DFT results

[mBJ] BaHfAsPO8 [Cm, no. 8] (remark: doubtful): hole effective mass m_h* harmonically averaged over directions = 6.329 m₀
[rVV10] C19H14F6N2 [P-1, no. 2] (remark: doubtful: the cell isn't fully relaxed): hole effective mass m_h* harmonically averaged over directions = 4.934 m₀
[OFR2] chalcopyrite LiInS2 [I-42d]: hole effective mass m_h* harmonically averaged over directions = 0.679 m₀
[PBEsol] Ruddlesden-Popper Sr2SnO4 [I4/mmm], at 3 GPa: hole effective mass m_h* harmonically averaged over directions = 1.293 m₀
[rev-vdW-DF2] NaHTe [P4/nmm, no. 129]: hole effective mass m_h* harmonically averaged over directions = 0.842 m₀, median of the optical transition energies = 5.199 eV
[PBEsol] Ba3P2O2S6 [P-3m1, no. 164] (remark: doubtful): hole effective mass m_h* harmonically averaged over directions = 0.701 m₀
[r2SCAN] BaSrSnS4 [I4mm]: hole effective mass m_h* harmonically averaged over directions = 0.929 m₀
[GLLB-SC] CaAs4 [P21/c, no. 14]: hole effective mass m_h* harmonically averaged over directions = 0.782 m₀
[r2SCAN] NaLiScSbS4 [P2/m] (remark: doubtful): hole effective mass m_h* harmonically averaged over directions = 0.328 m₀
[PBEsol] CsSrBi [P4/nmm, no. 129], at p = 2 GPa: hole effective mass m_h* harmonically averaged over directions = 0.694 m₀, median of the optical transition energies = 3.176 eV
[MVS] K2CdSn [Cmcm] (remark: doubtful: the gap is so narrow that the bands may be inverted): hole effective mass m_h* harmonically averaged over directions = 0.709 m₀
[PBEsol] BePbN2 [I-42d, no. 122] (remark: doubtful: the gap is so narrow that the bands may be inverted): hole effective mass m_h* harmonically averaged over directions = 0.127 m₀
[r2SCAN-L] Sc3InAl2N6 [Amm2, no. 38] (remark: doubtful): hole effective mass m_h* harmonically averaged over directions = 0.413 m₀
[LDA] Hf2TiSiO8 [Cmm2], -3% biaxial strain in the (001) plane: hole effective mass m_h* harmonically averaged over directions = 2.046 m₀
[PBEsol] In2Ga3P4Sb [Cm, no. 8], uniaxially strained by -1.2% along [010]: hole effective mass m_h* harmonically averaged over directions = 0.121 m₀, strain energy E_s = 1.147 meV per atom, applied uniaxial stress (σ > 0 for tension) = -1.247 GPa
[PBEsol] Cs2Cu2Cd2Se3S [Cm, no. 8], uniaxially strained by +2.25% along [100] (remark: doubtful): hole effective mass m_h* harmonically averaged over directions = 1.225 m₀
[r2SCAN] V2MoO8 [Cmm2, no. 35], uniaxially strained by +1.5% along [100] (remark: doubtful): hole effective mass m_h* harmonically averaged over directions = 1.922 m₀
[PBEsol] In2Ga2SnO8 [C2/m, no. 12] (remark: doubtful): hole effective mass m_h* harmonically averaged over directions = 0.725 m₀
[rVV10] C8H8N2O2 [C2/c, no. 15], at p = 1.5 GPa (remark: doubtful): hole effective mass m_h* harmonically averaged over directions = 3.112 m₀
[r2SCAN+rVV10] Bi2In2Se3Te3 [R3m, no. 160]: hole effective mass m_h* harmonically averaged over directions = 0.602 m₀
[PBEsol] TeSeO4 [Ima2, no. 46]: hole effective mass m_h* harmonically averaged over directions = 1.291 m₀
[PBEsol] BaSrAu2S2Cl2 [P4mm, no. 99] (remark: doubtful): hole effective mass m_h* harmonically averaged over directions = 3.191 m₀
[PBEsol] NaGeP [R3m, no. 160]: hole effective mass m_h* harmonically averaged over directions = 0.439 m₀, G_H = 27.53 GPa, E_VRH = 67.96 GPa, C11 = 110.5 GPa, C12 = 23.27 GPa
[LDA] C14F8S2 [P21/c, no. 14] (remark: doubtful: it relaxed to a cell whose proportions differ from the given one's by over 8%): hole effective mass m_h* harmonically averaged over directions = 4.500 m₀